Simulation summary

CoGaGe (#129), +2.4% biaxial strain parallel to (001); PBEsol+DMFT; largest lasting moment of a d shell in the paramagnet 0.318 μB; largest instantaneous moment of a d shell 1.389 μB; mass enhancement of the quasiparticles 1.546
Co2B (dicobalt boride) (#140), 2.5 GPa; PBEsol+DMFT; largest lasting moment of a d shell in the paramagnet 0.446 μB; largest instantaneous moment of a d shell 1.490 μB; mass enhancement of the quasiparticles 1.759
BaNiS3 (#194); PBEsol+DMFT; largest lasting moment of a d shell in the paramagnet 0.047 μB; largest instantaneous moment of a d shell 1.029 μB; mass enhancement of the quasiparticles 1.051
Mn2FeCoN4 (#82); PBEsol+DMFT; largest lasting moment of a d shell in the paramagnet 0.810 μB; largest instantaneous moment of a d shell 2.089 μB; mass enhancement of the quasiparticles 1.786
Cu2MnGaSe4 (#121); PBEsol+DMFT; largest lasting moment of a d shell in the paramagnet 4.235 μB; largest instantaneous moment of a d shell 4.311 μB
C14H24N2NiO15P4 (#15), 1 GPa; PBEsol+DMFT; largest lasting moment of a d shell in the paramagnet 1.839 μB; largest instantaneous moment of a d shell 1.885 μB
FeCo2Ni9 (#123), 4 GPa; PBEsol+DMFT; largest lasting moment of a d shell in the paramagnet 2.494 μB; largest instantaneous moment of a d shell 2.727 μB
MnNb2O6 (P42/mnm); PBEsol+DMFT; largest lasting moment of a d shell in the paramagnet 4.789 μB; largest instantaneous moment of a d shell 4.812 μB
Zr4Ir4FeCoNi2Al4 (#121), +1.5% biaxial strain parallel to (001); PBEsol+DMFT; largest lasting moment of a d shell in the paramagnet 0.750 μB; largest instantaneous moment of a d shell 1.808 μB; mass enhancement of the quasiparticles 1.711
HfGa2-type TiAl2, -0.75% biaxial strain parallel to (001); PBEsol+DMFT; largest lasting moment of a d shell in the paramagnet 0.097 μB; largest instantaneous moment of a d shell 1.652 μB; mass enhancement of the quasiparticles 1.146
FeCo5 (#65); PBEsol+DMFT; largest lasting moment of a d shell in the paramagnet 1.756 μB; largest instantaneous moment of a d shell 2.364 μB; mass enhancement of the quasiparticles 2.424
Ni2GeO4 (Fd-3m); PBEsol+DMFT; largest lasting moment of a d shell in the paramagnet 1.871 μB; largest instantaneous moment of a d shell 1.906 μB